Calculated properties

Ag7In6 in R-3m was studied in PBEsol, where its K0 equals 78 GPa.
The (11-20) surface of Ir3Co in P-6m2 (4.0 Å film) was studied in PBEsol+SOC (remark: doubtful), where its surface energy per unit area equals 3.14 J m⁻².
A nanosheet of Ni2Al2Se5 in No. 164 (2-layer) was studied in r²SCAN (remark: not the ground state; doubtful), where its mean density of states in a window of roughly ±0.2 eV centred on EF equals 0.384 states/eV per atom.
GaAlAsSb(010) in No. 8 (8.0 Å slab) was studied in PET-MAD-S 1.6 (machine-learned potential), where its surface energy per unit area equals 0.36 J m⁻².